First-principles data

clean Cu(111) vs. amorphous SiO2 with 4.1 OH/nm², initial uptake of (cyclopentadienyl)tris(dimethylamido)hafnium after the inhibitor methanesulfonic acid (100 Pa; a full layer wherever it stays), gas-phase precursor at a pressure of 10 Pa
functional: transition-state theory on optB88-vdW//r2SCAN+rVV10 (no better than guessing on published processes)
remark: r2SCAN+rVV10 missed its lab check on sticking probabilities; first steps on ideal surfaces, not a film's selectivity; one patch of a glass that a learned potential made; the limits are for a further step that takes 1 s or no time; the slab has a lower form; this approach missed its lab check on selectivity; uptake on Cu(111) is rough; uptake on SiO2 is rough
lower bound on the uptake rate on Cu(111) relative to that on SiO2 at 150 °C, as log10: -1.6
lower bound on the uptake rate on Cu(111) relative to that on SiO2 at 250 °C, as log10: -0.8
upper limit of log10(R_Cu(111)/R_SiO2) for uptake at 150 °C: 8.8
upper limit of log10(R_Cu(111)/R_SiO2) for uptake at 250 °C: 7.6